DFT results

aluminum nitride (AlN), interstitial iron, charge +1, 3 unpaired electrons, no free-carrier scattering, 1e20 defects/cm³ | PBEsol (partly with r²SCAN force constants) + T-matrix and Boltzmann transport (remark: the same calculation in r2SCAN missed its lab check on dopants that give free carriers; the defect's scattering is probably a little low; leaves out scattering by the defect's spin or reorientation) | lattice thermal conductivity at 300 K (perpendicular to c) 133 W/(m K) | lattice thermal conductivity at 300 K (along c) 125 W/(m K)
gas-phase reaction In(OEt)3 → InH(OEt)2 + MeCHO | r²SCAN-D4//PBE0-D3(BJ) (remark: not checked against measurements) | activation enthalpy at 298 K (one step) 112.2 kJ/mol
niobium arsenide (NbAs) [I4_1md, #109], free-standing (001) nanofilm (thickness 0.59 nm), 4 atomic layers, unlike faces with the top one Nb-terminated, with 8.3 F atoms/nm² adsorbed in an ordered layer on the top face | r2SCAN (remark: magnetic here, unlike the bulk, perhaps spuriously) | height of F above the film's highest atom 1.40 Å | shortest distance from adsorbed F to Nb 2.23 Å
adsorbed InCl3 on a bare α-Al2O3 (0001) surface, coverage 0.73 per nm², intact | RPBE-D3//r²SCAN+rVV10 (remark: not checked against measurements; counts from the monomer, though the vapour can be largely dimers) | adsorption energy (negative if bound) -4.17 eV